Simulation summary

We ran rev-vdW-DF2 on the H-elimination step cyclo[C(CHCH2)CHCHCHCH]* → cyclo[C(CHCH)CHCHCHCH]* + H* on a RuAl(110) slab with Al/Ru termination and found that its dTS(C-H), breaking bond is 1.57 Å, its ν‡ (magnitude of the imaginary frequency, fixed slab) is 808 cm^-1, its net charge on the adsorbate at the saddle point (Bader partitioning) is -1.11 e and its ZPE(TS) − ZPE(reactant state) is -0.12 eV.
When a pair made of substitutional Ga on the Al site and a vacant Al site (Ga_Al–Va_Al) in α-Al2O3 in R-3c (charge -1, spin 1, about C1 symmetry, nucleus: O with 4 Al at 1.86 to 2.01 Å, 2.5 Å from the atom with the most spin) is calculated with r²SCAN on HSE06 geometries, the atomic spin population (Voronoi partitioning) is 0.119 electrons.
We ran r2SCAN on B on Al's site next to Hf on Al's site in wurtzite AlN in P63mc (charge +1) (remark: such values missed their lab check) and found that its ΔEB(N 1s) w.r.t. perfect bulk (initial-state approx., 1 atom, 3.3 Å from defect center) is 0.97 eV and its ΔEB(N 1s) w.r.t. perfect bulk (initial-state approx., 1 atom, 3.5 Å from defect center) is 0.73 eV.
We ran RPBE + harmonic transition-state theory on rescaled rev-vdW-DF2 geometries and vibrations on inward diffusion of H at the ferromagnetic Co(0001) surface (the most weakly bound atom of an adsorbed layer of 10.5 H atoms/nm² (5 per cell), with the others left on the surface, from its most stable site on the surface to that up to 2.15 Å deep, no tunneling) (remark: not checked against measurements) and found that its common logarithm of the first-order rate constant (s⁻¹) at 200 °C is 4.8, its common logarithm of the first-order rate constant (s⁻¹) at 300 °C is 6.3 and its common logarithm of the first-order rate constant (s⁻¹) at 400 °C is 7.3.
When SrZrO3 (perovskite, 8 f.u.) with 1 Al-for-Zr and 1 Ta-for-Zr substitutions (lowest arrangement found, stress-free, space group P-1) is calculated with PBEsol (remark: not checked against measurements), the lowest Γ-point optical phonon frequency (40-atom cell, no LO-TO splitting) is 31 cm^-1 and the max. optical phonon freq. at Γ (40-atom cell, no NAC) is 820 cm^-1.
When the Si–O complex, with Si substituting for Al and O sitting off-center in the Ni vacancy, in cubic AlNi in Pm-3m (CsCl type structure, 108-site supercell, 4.56 Å apart, on lattice sites 4.75 Å apart, sharing no host neighbours, O beside 4 Al and 1 Ni) is calculated with RPBE on rescaled r²SCAN geometries (remark: not checked against measurements; may include binding to the vacancy beside O), the binding energy Eb (positive values indicate an attractive interaction) is 0.029 eV.
We ran optB88-vdW on rev-vdW-DF2 geometries on an ordered monolayer of the carboxylic acid C13H23F3O2 (R-COOH → RCOO* + ½ H2, R = 12,12,12-trifluorododecyl) on bare Au(111) (3.43 molecules per nm², 1 per cell) (remark: not checked against measurements; without the herringbone reconstruction) and found that its average reaction energy per adsorbate (uncoated surface and gas as reference, negative = favourable) is -1.18 eV.
We ran HSE06 on r²SCAN geometries on an In atom (bonded to 6 O at 2.15 to 2.39 Å) in a-In–Ga–Zn–O with cation ratio In:Ga:Zn = 5:1:6 (defect-free, quenched sample 5) (remark: such values missed their lab check, which had only other elements; a learned potential made the glass) and found that its C_Q(¹¹⁵In) is 237 MHz.
When substitutional Au on the In site (Au_In) in cubic AlIn3As4 in P-43m (an ordered alloy) is calculated with HSE06, the ZPL (h⁺ capture at q = -1) is 0.55 eV, the Franck-Condon shift dFC for capture of a hole by a center of charge -1 is 0.10 eV, the free-to-bound emission peak (radiative hole capture, initial q = -1) is 0.45 eV and the FWHM at room temperature of the luminescence from hole capture by a centre of charge -1 is 0.17 eV.
When a Ga atom (bonded to 4 O; 3.98 Å from the defect) at interstitial H (charge +1; as a hydroxyl; nearest metals Zn at 2.4 Å, Ga at 2.6 Å, In at 2.7 Å, Ga at 2.9 Å and Ga at 3.3 Å) in a-In–Ga–Zn–O with cation ratio In:Ga:Zn = 1:4:1 is calculated with LAK on r²SCAN geometries (remark: such values missed their lab check; a learned potential made the glass), the ⁷¹Ga C_Q is -12.4 MHz.
We ran r2SCAN on an O atom (bonded to 2 In and 2 Zn at 1.95 to 2.24 Å) in amorphous indium-zinc oxide (2:1 In:Zn) (defect-free, quenched sample 8) (remark: such values missed their lab check; a learned potential made the glass) and found that its ¹⁷O C_Q is 1.79 MHz and its electric field gradient asymmetry parameter is 0.83.
We ran harmonic transition-state theory on RPBE//rev-vdW-DF2 on the reaction CH3N(CH3)NH* → N(CH3)2* + NH* on Hf/N-terminated HfN(100) and found that its log10 of the forward rate constant in s⁻¹ at 200 °C is 6.6, its log10 of the forward rate constant in s⁻¹ at 300 °C is 7.8, its log10 of the forward rate constant in s⁻¹ at 400 °C is 8.7 and its common logarithm of the rate constant of the back reaction in s⁻¹ per site, at 300 °C and unit coverages is -8.1.
We ran r²SCAN+rVV10 on an isolated Co adatom on Ta(110) under 1.5% biaxial tensile strain (remark: functionals disagree on its spin) and found that its nearest-neighbour distance to Ta at the preferred adsorption site is 2.45 Å, its zad − z_top(clean) at the lowest-energy site is 1.66 Å, its Bader charge at the lowest-energy site is -0.60 e and its size of the adatom's Hirshfeld spin moment at its lowest-energy binding site is 1.70 μ_B.
We ran RPBE-D3//r²SCAN+rVV10 on Ti(OiPr)4 adsorbed on fluorinated bixbyite In2O3(111), with 3.4 bridging F per nm² (coverage 0.56 per nm², intact) (remark: not checked against measurements; a bond of the surface opens) and found that its E_slab+ads − E_slab − E_ads,free is -1.91 eV.
When Si–O bond cleavage in Si(OH)F2-OSiH3 (a cluster model of SiO2) by HF in aqueous solution (no further explicit waters, etchant at 1 mol/L, associative path) is calculated with ωB97M-V/SMD//B3LYP-D4 (remark: this method missed its lab check; the change with temperature is unreliable), the Δ‡G at 80 °C (greatest increase from the reactants or any preceding local minimum) is 101.5 kJ/mol and the log10 of the per-bond transition state theory rate in s⁻¹ at 80 °C in 1 M etchant is -2.1.
When a pair made of substitutional Sr on the Hf site and substitutional Ta on the Hf site (Sr_Hf–Ta_Hf) in ZrHfO4 in Pc (polar orthorhombic phase, Hf and Zr in alternate (001) planes, charge -2, spin 1/2, about C1 symmetry, nucleus: Sr with 8 O at 2.26 to 3.08 Å, part of the defect, 3.52 Å from the atom with the most spin) is calculated with PBEsol on HSE06 geometries (remark: the isotropic part lacks core polarization), the isotropic ⁸⁷Sr hyperfine coupling constant is 0.19 MHz and the axial hyperfine constant b(⁸⁷Sr) (with A∥ = a + 2b) is -0.04 MHz.
When the aqueous cleavage of the Sc-O bond of ScCl2(H2O)-OSc(OH)2(H2O) (a cluster model of Sc2O3) by HCl (3 further explicit waters, etchant at 1 mol/L, its parts already together, a path on which the metal first binds the new group) is calculated with B3LYP-D4/C-PCM (remark: this method missed its lab check; the metal has fewer neighbors than in many solids, so may react far more easily than its film; the metal may hold too few waters; ωB97M-V's barriers on metals are below measured ones; forms with a further bridge, which can be much lower, were left out), the G(top) − G(bottom) at 25 °C for the two points that set the ωB97M-V barrier is 56.6 kJ/mol.
We ran rev-vdW-DF2 on the reaction SiCl4* → SiCl3* + Cl* on Ni-terminated δ-Ni2Si(100) (axes b < a < c) precovered with 22.9 Ni per nm² (1.05 nm² cell) (remark: this method missed its lab check on clean surfaces' barriers; the saddle is mainly another motion than the bond's breaking; further bonds break past the saddle) and found that its activation energy (Ea) relative to the adsorbed reactant state is 0.08 eV and its saddle-point energy with respect to the gaseous reactant is -0.83 eV.
We ran PBEsol (partly with r²SCAN force constants) + T-matrix on Cd on C's site in 3C-SiC in F-43m (charge +4) (remark: not checked against measurements; the defect's scattering is probably a little low; a charged defect's resonance can depend on the cell's size; from a small supercell, whose images affect the defect strongly) and found that its lowest frequency of resonant phonon scattering, identified from phase shifts, sharp or broad is 1.6 THz.
When an In atom (bonded to 5 O; 3.36 Å from the defect) at interstitial H (charge -1; as a hydroxyl; nearest metals In at 2.6 Å, In at 2.6 Å, Ga at 2.7 Å, In at 2.7 Å and Ga at 3.0 Å) in amorphous In-Ga-Zn oxide (In:Ga:Zn = 3:2:1) is calculated with r2SCAN (remark: not checked against measurements; a learned potential made the glass; it may ionize in a larger cell; metals trap two of the electrons, and in HSE06 such forms are almost never as stable as charge +1; without the cell's charged background, about 0.2 eV higher per unit of positive charge; with the core hole its sign may differ), the initial-state In 1s binding energy relative to the average for indium in the defect-free film is 0.26 eV and the In 1s binding energy shift in the initial-state approximation, relative to the same atom without the defect is 0.10 eV.
When an O atom (bonded to 3 Ga at 1.83 to 2.03 Å) in a-In–Ga–Zn–O with cation ratio In:Ga:Zn = 1:2:1 (defect-free, quenched sample 8) is calculated with HSE06 on r²SCAN geometries (remark: such values missed their lab check; a learned potential made the glass), the ¹⁷O C_Q is 6.02 MHz.
We ran r²SCAN ΔSCF on HSE06 geometries on a Hf atom (bonded to 5 O at 1.95 to 2.20 Å and 1 H at 2.02 Å; bonded to the added H; 0.8 Å into the amorphous HfO2 from the interface) at an O vacancy with added H (charge +1; 1.2 Å into the amorphous HfO2 from the interface) in a stack of amorphous HfO2 on amorphous SiO2 (remark: atoms' shifts narrowly missed their lab check; one small model of the interface; the frozen core made Hf's shifts 21% too large in test molecules) and found that its ΔEB(Hf 4f) relative to the same atom in the defect-free system is 0.33 eV.
We ran ωB97M-V/SMD//B3LYP-D4 on the first intermediate in the aqueous cleavage of the Ta-N bond of TaO(OH)2-NHTaO(OH)2 (a cluster model of the oxidised surface of a nitride of Ta) by HO2⁻ (keeping its O-O bond) (3 further explicit waters, etchant at 1 mol/L, a path on which the metal first binds the new group; at this point: with the bond whole and a new group other than water on the metal) and found that its WBI(Ta–N_leaving) is 0.46, its q_IAO(central Ta) is 1.87 e and its IAO atomic charge on the departing N atom is -0.97 e.
We ran ωB97M-V/SMD//B3LYP-D4 on aqueous-phase rupture of the Ge–Si linkage in Ge(SiH3)2(OH)-SiH3, a cluster mimicking SiGe, by HF2⁻ in the presence of NH4⁺ (3 further explicit waters, etchant at 1 mol/L, its parts already together, direct path with no adduct) (remark: this method missed its lab check; in ωB97M-V/SMD it lies below a neighboring minimum, so is no barrier from that side) and found that its ΔG(TS2, 2 H transfers) vs. separated reactants at 25 °C is 151.6 kJ/mol.
When the surface reaction Ru(cyclo[C(CHCH3)CHCHCHCHCH])(chd)(ads) → Ru(chd)(ads) + cyclo[C(CHCH3)CHCHCHCHCH](ads) on Ru(0001) (chd: 1,3-cyclohexadiene) is calculated with harmonic transition-state theory on optB88-vdW//rev-vdW-DF2 (remark: the same calculation in rev-vdW-DF2 missed its lab check on barriers; an adsorbate's ring lies on the surface, and has nearly left its metal; the barrier may be too low, as DFT didn't follow the whole path), the log10 of the forward rate constant in s⁻¹ at 200 °C is 8.8, the log10 of the forward rate constant in s⁻¹ at 300 °C is 9.5 and the log10 of the forward rate constant in s⁻¹ at 400 °C is 9.9.
When Si on Li's site in ferroelectric LiTaO3 in R3c is calculated with DD-RSH-CAM, the (3+/2+) CTL below the CBM is 0.72 eV and the (2+/+) CTL below the CBM is 0.20 eV.
When the polar Pca2₁ phase of ZrO2 with 3.12 cat.% Zn and compensating vacancies on 1.56% of O sites ((111) film at 0% biaxial strain, one quasi-random Zr31ZnO63 cell, uniform polarization reversal through the tetragonal structure) is calculated with PBEsol (remark: not checked against measurements), the polarisation switching barrier is 29.0 meV per formula unit, the ΔE between final and initial polarization states, E_final − E_initial, with dopants kept on their original sites is 7.4 meV per formula unit and the half the switched polarization along c is 49.5 μC cm⁻².
We ran r²SCAN+rVV10 with HSE06 band edges on Y on Ge's site in Ge4SeS3 in P-1 (an ordered alloy, on the 2i site with 3 S neighbours at a mean 2.44 Å, with the pure elements as reservoirs) (remark: not converged with the cell's size; not checked against measurements) and found that its defect formation energy at mid-gap is -3.97 eV and its favored charge state for the Fermi level at the gap center is 1 e.
We ran ωB97M-V/SMD//B3LYP-D4 on the transition structure of aqueous Zr-O bond scission by water in the Zr(OH)F2-OZr(OH)3 cluster representing ZrO2 (3 further explicit waters, in pure water, hydrolysis; at this point: Zr-O breaks) and found that its WBI(Zr–O_leaving) is 0.05, its q_IAO(central Zr) is 1.85 e and its IAO atomic charge on the departing O atom is -0.84 e.
We ran rev-vdW-DF2 on r²SCAN+rVV10 geometries on the reaction Si-C + HCl → Si-Cl + H-C of one molecule with one Si-C bond in amorphous SiOCN with 11 at.% H (Si40O40N18C10H14 model) (at one 1.88 Å bond picked as typical, with the attacked Si bonded to 2 O and 2 C, and the leaving C to 2 H and 2 Si at angles of 106°, 107° and 120° to the bond) (remark: not checked against measurements; the glass is a bond-switching model) and found that its energy of the molecular precursor state relative to the gas-phase molecule plus the empty glass is -0.43 eV.
We ran PBE0-D3(BJ) on r²SCAN+rVV10 geometries on the reaction Ge-Se + HF → Ge-F + H-Se of one molecule with one Ge-Se bond in amorphous GeSe2 (at one 2.41 Å bond picked as typical, with the attacked Ge bonded to 4 Se, and the leaving Se to 2 Ge at an angle of 103° to the bond) (remark: a learned potential made the glass; a higher saddle may lie on the way) and found that its calculated Eg (Γ point, TS) is 2.49 eV.
We ran r2SCAN on an O atom (bonded to 3 In at 2.05 to 2.10 Å) in amorphous indium-gallium oxide (3:1 In:Ga) (defect-free, quenched sample 7) (remark: such values missed their lab check; a learned potential made the glass) and found that its ¹⁷O C_Q is 4.47 MHz and its electric field gradient asymmetry parameter is 0.17.